Calculated properties

aqueous species Co(NO3)(OH)(H2O)4⁺, octahedral, singlet, ligand bound by 1 O; ligand, in any protonation state: nitrate by B3LYP-D4/C-PCM with no outer waters (remark: a closed shell was kept, though an open one is lower) → O-H bond distance (most positive H) 0.975 Å, zero-point vibrational energy 353.1 kJ/mol, coordination number of cobalt 6
aqueous [Hf(C6H4NO2)(OH)3(H2O)2], capped octahedral, singlet, ligand bound by 1 carboxyl O and 1 ring N; ligand, in any protonation state: picolinate by B3LYP-D4/C-PCM with no outer waters → O-H bond distance (most positive H) 0.971 Å, zero-point vibrational energy 472.3 kJ/mol, coordination number of hafnium 7
aqueous [Ru(C2H3O2)3(H2O)3], octahedral, doublet, ligand bound by 3 carboxyl O; ligand, in any protonation state: acetate by B3LYP-D4/C-PCM with no outer waters → O-H bond distance (most positive H) 0.972 Å, zero-point vibrational energy 602.9 kJ/mol, coordination number of ruthenium 6
aqueous [Sc(H3SiO4)2(H2O)4]⁺, octahedral, singlet, ligand bound by 2 O, protonated at O ×6; ligand, in any protonation state: silicate by B3LYP-D4/C-PCM with no outer waters → O-H bond distance (most positive H) 0.971 Å, zero-point vibrational energy 504.8 kJ/mol, coordination number of scandium 6
[WO2F3(OH)]³⁻ anion in water, spin-1/2, in a distorted octahedral environment by B3LYP-D4/C-PCM with no outer waters → O-H bond distance (most positive H) 0.969 Å, zero-point vibrational energy 58.5 kJ/mol, coordination number of tungsten 6
[Cd(C2H3O2)2(H2O)3]⁰(aq), distorted octahedral, singlet, ligand bound by 3 carboxyl O; ligand, in any protonation state: acetate by B3LYP-D4/C-PCM with no outer waters → O-H bond distance (most positive H) 0.971 Å, zero-point vibrational energy 454.1 kJ/mol, coordination number of cadmium 6